Calculated properties

We ran r2SCAN on trigonal cesium sodium iodide CsNa₂I₃ (space group P3̄m1) and found that its me* is 0.34 m_0.

When tetragonal mercury magnesium sulfide HgMg₃S₄ (space group P4̄m2) is calculated with LDA, the me* is 0.22 m_0.

We ran LDA+U on rhombohedral AgBa₂O₂F (space group R3̄m) (remark: doubtful) and found that its me* is 0.94 m_0.

When cubic Mg₄Te₃S (space group P4̄3m) is calculated with PBEsol, the me* is 0.21 m_0.

We ran SOGGA11 on orthorhombic barium magnesium sulfide Ba₂MgS₃ (space group Immm) and found that its me* is 0.45 m_0.

When rhombohedral tin bismuth selenide SnBiSe₃ (space group R3̄) is calculated with HSE06+D3(BJ), the me* is 0.09 m_0.

We ran AK13 on tetragonal sodium indium gallium selenide Na₂InGaSe₄ (space group I4̄) and found that its me* is 0.88 m_0.

When monoclinic sodium yttrium scandium telluride Na₂YScTe₄ (space group P2/m) is calculated with PBEsol+D3(BJ)-ATM (remark: doubtful), the me* is 0.46 m_0.

When Sc3O4Br (space group P4/mmm) is calculated with PBEsol, the me* is 1.01 m_0.

When tetragonal cesium rubidium sulfide CsRb₃S₂ (space group P4̄m2) is calculated with LDA, the me* is 0.34 m_0.

We ran LDA on rhombohedral PbGe₄S₂Se₃ (space group R3m) (remark: doubtful: the gap is so narrow that the bands may be inverted) and found that its me* is 0.16 m_0.

We ran PBEsol on cubic rubidium vanadium chloride RbVCl₆ (space group F4̄3m) (remark: doubtful) and found that its me* is 1.76 m_0.